Crystal; Symmetry; System; Theory; Remark; Result
(0 1 0) monoclinic Al₆NbTi surface; C2/m; 5.7 Å thick film; PBEsol; -; WF 4.4 eV
(101̄0) hexagonal TlBaSb surface; P6₃mc; 12.6 Å thick film; PBEsol; -; "mean nearest-neighbor separation 3.136 angstrom; extent of the slab's atomic coordinates along the surface normal 11.37 angstrom; closest atom–atom distance 3.014 angstrom"
(101̄0) trigonal ZrTl₂F₆ surface; P3̄m1; 21.0 Å thick film; HSE06; -; IP 8.1 eV
orthorhombic BiInO₄; Cmmm; -; HSE06; -; theoretical VBM–CBM gap 0.7 eV
Sc6PtTe2; P-62m; (10-10) surface, 20.1 Å film; r²SCAN; -; specific surface energy 0.8 J/m²
tetragonal CuAu₂; I4/mmm; gallium incorporated on the gold sublattice, 1 in every 18 substituted; HSE06; -; substitution energy E_sub -0.2 eV
La3NiIn5; P31m; neutral In vacancy (9-fold site), 27-atom cell, from the pure elements; r²SCAN; -; E_form 1.3 eV
(1 0 0) tetragonal ordered SrSe₀.₈Te₀.₂ surface; I4/m; 9.9 Å thick film; HSE06; -; theoretical direct gap Eg,dir 3.208 eV
(1 0 0) tetragonal Na₂FrSbS₄ surface; I4̄2m; 11.0 Å thick film; HSE06; -; theoretical VBM–CBM gap 3.3 eV
orthorhombic Sn₂ZnNa₂S₆; Fdd2; indium incorporated on the tin sublattice, 1 in every 8 substituted; PBEsol; -; substitution energy E_sub 1.0 eV
(1 1 0) tetragonal Al₂CuNi surface; P4/mmm; 4.1 Å thick film; PBEsol; -; WF 4.8 eV
SnGeSi14C4; Pm; -; HSE06; doubtful; theoretical VBM–CBM gap 0.2 eV
monoclinic AuMgKSe₂; P2/c; neutral oxygen interstitial defect, 30 atoms per supercell; HSE06; -; "theoretical max. energy gap near EF 2.967 eV; theoretical HOMO-LUMO gap 2.967 eV"
Ba2PtCuSb2; P-6m2; Ge substituting for Sb (next to 3 Pt), 1 in 8; PBEsol; -; substitution energy E_sub 0.5 eV
(112̄0) trigonal Ca₄Sr₂Ba surface; P3m1; 6.0 Å thick film; AM05; -; WF 1.0 eV
PdAu2Al6; Immm; -; PBEsol; -; formation energy per atom -0.5 eV/atom